interstitial H beneath the Si-terminated (011) surface of MnP-type RhSi, axes b < a < c, H adlayer of 10.1 atoms/nm² (8 per cell), minimum-energy site at depth 2.15–4.3 Å for the most weakly bound atom, with the rest left on the surface; r²SCAN+rVV10 on rescaled rev-vdW-DF2 geometries (remark: the same calculation in rev-vdW-DF2 missed its lab check on pure metals); energy referenced to hydrogen adsorbed on the surface 1.23 eV